Computed values

According to PBEsol, tetragonal InSn$_{2}$Y$_{2}$ (1 0 0) in P4/mbm, tetragonal (3.9 Å film) has an E$_{surf}$ of 1.01 J m-2.